Calculated properties

cubic V₃MoO₆ in No. 206 by r²SCAN+U -> shear modulus 79 GPa, Young's modulus 212 GPa
tetragonal CsPt₄Ge₄ in No. 87 by RPBE -> CH₃ adsorption energy (RPBE) 0.46 eV
tetragonal Hf₃GeO₈ in No. 121 by r2SCAN -> bulk elastic modulus 229 GPa
tetragonal Ac₂BiO₂ in No. 139 by r2SCAN -> magnetic moment per atom 0.00 μB/atom
rhombohedral La₇Ag₈IrO₁₆ in No. 166 by B3LYP -> V/N 19.2 Å³ per atom
rhombohedral Mg₂SeS in No. 166 by an optimally tuned hybrid (PBE-based) -> tuned short-range Fock exchange fraction α 37.1 %, ⟨r²⟩ − ⟨r⟩² of the Wannier function used for tuning 2.26 Å²
BaCa(CO3)2 in P321 by r2SCAN -> density 3.70 g/cm^3, formation energy with respect to competing phases 1 meV per atom, cohesive energy E_c 6.06 eV/atom; vs measured: density = 3.62 g/cm³ (paralstonite, X-ray density, X-ray cell)
tetragonal ScCu₃ in No. 139 by r2SCAN -> enthalpy of formation -0.16 eV/atom
orthorhombic LaGaTe₂ (001) in No. 26 by r2SCAN -> surface energy γ 0.49 J/m^2
orthorhombic Zr₃₆CrGe₁₇N₁₈ in No. 38 by PBEsol -> V/N 15.5 Å³ per atom
orthorhombic NdNiGa (101) in No. 62 by RPBE (remark: relaxed again to a c axis 9% longer than its try's) -> H adsorption energy (RPBE) -0.57 eV, CO adsorption energy (RPBE) -1.649 eV, H adsorption energy minus CO adsorption energy (RPBE) 1.08 eV
foordite SnNb₂O₆ by r2SCAN -> shear modulus 59 GPa, Young's modulus 150 GPa